{"compound": "B1 sodium hydride", "method": "LDA (VWN)", "calculated band gap [eV]": 3.5}
{"compound": "Ni2MnSi", "space_group": "Fm-3m", "method": "PBEsol", "bulk modulus [GPa]": 204}
{"compound": "AlGa2O6Sc", "space_group": "R3, no. 146", "system": "100% unlike-species pairs, R3 ordering", "method": "LDA", "remark": "doubtful: it includes the strain energy of another functional's geometry", "energy relative to the R3 order with 75% unlike pairs [meV/atom]": 4.974}
{"compound": "ScSi3", "space_group": "Pm-3m, no. 221", "system": "cell parameters taken from ScGa3", "method": "PET-OMat-S (machine-learned potential)", "shear modulus (Hill average) [GPa]": 18.80, "Young's modulus (Hill average) [GPa]": 51.90, "elastic constant C11 [GPa]": 84.15, "elastic constant C12 [GPa]": 66.70, "elastic constant C44 [GPa]": 31.21, "Poisson's ratio (Hill average)": 0.381}
{"compound": "CuNaNb2O6", "space_group": "R3, no. 146", "method": "HSEsol", "calculated band gap [eV]": 2.0}
{"compound": "LiAgCuS2", "space_group": "C2/m", "method": "PBEsol", "volume [Å³/atom]": 18}
{"compound": "KScZr2O6", "space_group": "Pmm2", "system": "at 3 GPa", "method": "vdW-DF2", "mean electron mass [m_e]": 1.02}
{"compound": "RhRuTi2", "space_group": "P4/mmm, no. 123", "method": "PET-OMat-S (machine-learned potential)", "lowest optical phonon at the zone centre (negative if imaginary) [cm⁻¹]": 125.0}